Pt7PdGeSi7 in Pm, monoclinic, +1.5% uniaxial strain along [001]
functional: GGA-PBEsol
DOS within ~0.4 eV of E_F: 0.276 states/eV per atom
total energy per atom referenced to zero strain: 1.761 meV atom⁻¹
uniaxial stress (tension positive): 2.558 GPa

NbMo3S8 in Imm2, orthorhombic, +1.6% biaxial strain in the (010) plane
functional: LDA
remark: doubtful
DOS within ~0.4 eV of E_F: 0.236 states/eV per atom